DFT results

Within HSE06 on r²SCAN geometries, an O atom (bonded to 3 In; 3.18 Å from the defect) at interstitial H (charge -1; as H on metal; nearest metals In at 1.7 Å, In at 2.0 Å, In at 3.0 Å, In at 3.1 Å and In at 3.1 Å) in non-crystalline In₂O₃ (remark: such values missed their lab check; a learned potential made the glass; usually not the lowest form at this charge; includes a lasting rearrangement of the glass) is found to have a quadrupole coupling C_Q of ¹⁷O of 6.27 MHz.

electron-impact dissociative attachment of ZrF₄(OH₂) gas forming ZrF₃(OH₂) and F⁻ was studied in ωB97M-V//ωB97X-D3(BJ) (remark: not checked against measurements), where its thermochemical threshold energy at 0 K equals 3.39 eV.